We ran HSE06 on the (010) surface of Sc3TeSe [P21/m] (3.9 Å film) and found that its density of states within about 0.2 eV of the Fermi level is 0.390 states/eV per atom.
When a neutral Rh vacancy in a sheet of RhTeBr (36-atom cell, from the pure elements) is calculated with r2SCAN (remark: doubtful: it includes the strain energy of another functional's geometry), the formation energy is 1.9 eV.
When lead replacing molybdenum (Pb_Mo) (site 2 of 4) in cubic Mo₁₅Ta [Pm3̄m, cubic] (1 in every 30 substituted) is calculated with PBEsol, the density of states within about 0.4 eV of the Fermi level is 0.588 states/eV per atom.
When indium replacing cadmium (In_Cd) in monoclinic SnCd₂Br₆ [C2/m, monoclinic] (1 in every 8 substituted) is calculated with r²SCAN+rVV10, the net spin moment of the cell is 1 μB and the largest spin moment on one atom is 0.389 μB.
We ran PBEsol on the (101) surface of Ta2Pt [I4/mmm] (13.7 Å film) and found that its work function is 4.4 eV.
We ran HSE06 on the (110) tetragonal Al₃CoRh₂ surface [P4/mmm, tetragonal] (8.3-Å-thick slab) and found that its density of states within about 0.2 eV of the Fermi level is 0.251 states/eV per atom, its spin polarisation near the Fermi level is -2.82 % and its largest spin moment on one atom is 1.535 μB.
When trigonal MgGeSb₂ [P3m1, trigonal] is calculated with r2SCAN, the lattice constant a is 4.460 Å, the lattice constant c is 7.423 Å, the density is 4.421 g/cm³, the mean distance to the nearest neighbour is 2.670 Å and the shortest distance between two atoms is 2.590 Å.
When copper replacing silicon (Cu_Si) in tetragonal RhSrGeSi₂ [I4mm, tetragonal] (1 in every 10 substituted) is calculated with r2SCAN, the density of states within about 0.4 eV of the Fermi level is 0.385 states/eV per atom.
When CsNaTlSb [R3m] is calculated with HSE06, the volume is 40 Å³/atom.
We ran HSE06 on manganese replacing aluminum (Mn_Al) in chalcopyrite AlCuSe₂ (1 in every 8 substituted) and found that its calculated widest gap near the Fermi level is 1.901 eV, its calculated gap between filled and empty levels is 0.000 eV, its net spin moment of the cell is 4 μB and its largest spin moment on one atom is 4.417 μB. When undoped AlCuSe2 (chalcopyrite, I-42d) is measured, the band gap is 2.7 eV (298 K).
We ran HSE06+D3(BJ) on triclinic Sn₂VTaSe₈ [P1̄, triclinic] and found that its formation energy is -0.6 eV/atom.
When hexagonal IrZrP [P6̄2m, hexagonal] is calculated with PBEsol, the density of states within about 0.2 eV of the Fermi level is 0.703 states/eV per atom, the shear modulus (Hill average) is 79.60 GPa, the Young's modulus (Hill average) is 214.4 GPa, the elastic constant C11 is 364.8 GPa, the elastic constant C12 is 170.4 GPa and the elastic constant C13 is 180.7 GPa.
When the (112̄0) rhombohedral Al₃InBAs₅ surface [R3m, rhombohedral] (3.9-Å-thick slab) is calculated with LDA (remark: doubtful: it includes the strain energy of another functional's geometry), the surface energy is 0.5 J/m2.
We ran r2SCAN on the (110) tetragonal SnBeSb₂ surface [I4̄2d, tetragonal] (6.4-Å-thick slab) and found that its mean distance to the nearest neighbour is 2.506 Å, its distance between the film's outermost nuclei is 5.006 Å and its shortest distance between two atoms is 2.393 Å.
When arsenic replacing germanium (As_Ge) in trigonal GaGeSb [P3̄m1, trigonal] (1 in every 8 substituted) is calculated with LDA, the density of states within about 0.4 eV of the Fermi level is 0.157 states/eV per atom.
We ran HSE06 on Ag substituting for Cu (site 4 of 4) in Mo3Cu4Al4 [Cm] (1 in 12) and found that its density of states within about 0.4 eV of the Fermi level is 0.313 states/eV per atom.
When tetragonal BiSbV₂O₈ [I4̄, tetragonal] is calculated with r2SCAN (remark: doubtful: the cell and its end members may not have kept one structure), the energy of mixing from BiVO4 and SbVO4 in the I41/a structure is 2.474 meV/atom.
When the (100) orthorhombic FeSeO₄ surface [Pmn2₁, orthorhombic] (11.9-Å-thick slab) is calculated with PBEsol+DMFT (remark: not the ground state), the largest lasting moment of a d shell in the paramagnet is 3.878 μB and the largest instantaneous moment of a d shell is 3.896 μB.
When tetragonal Li₄Rb₃KTe₄ [I4mm, tetragonal] is calculated with optB88-vdW, the electron effective mass is 0.21 m_e.
We ran r2SCAN on the (101̄0) hexagonal InZrSc surface [P6₃/mmc, hexagonal] (13.0-Å-thick slab) and found that its mean distance to the nearest neighbour is 2.936 Å, its distance between the film's outermost nuclei is 11.75 Å and its shortest distance between two atoms is 2.871 Å.
When a thin film exposing the (100) face of CuCaP₂ (roughly 10 angstroms thick, using the ordered phase's crystallographic axes, outermost calcium atoms replaced by lanthanum) is calculated with PBEsol, the magnetic moment is 0.0 μB/atom.
We ran LDA on triclinic CdZnAs₂O₇ [P1, triclinic] (remark: doubtful: it includes the strain energy of another functional's geometry) and found that its formation energy is -1.5 eV/atom.
We ran r²SCAN+D3(BJ) on triclinic BiTe₂Br₄ [P1̄, triclinic] and found that its formation energy is -0.7 eV/atom.
When a neutral Pt vacancy in Pt3Pd5 [R-3m] (32-atom cell) is calculated with r2SCAN, the density of states within about 0.4 eV of the Fermi level is 1.554 states/eV per atom.